Computed values

HSE gives tetragonal YSc<sub>2</sub>Ba (P4/mmm, no. 123) a minimum optical phonon frequency ω<sub>min</sub> at the Γ point (imaginary modes negative) of 61.08 cm^-1.

MGGAC gives Mg2PN3 (Cmc21) (+1% biaxial strain in the (100) plane) a theoretical min. direct gap of 5.337 eV.

vdW-DF3-opt1 predicts that Zn2PN3 (Cmc21) has an atomic volume of 10.5 Å^3/atom.

r²SCAN gives monoclinic Si<sub>5</sub>Se<sub>7</sub> (C2/m, no. 12) (remark: doubtful: it relaxed to a cell whose proportions differ from the given one's by over 8%) an atomic volume of 23.3 Å^3/atom.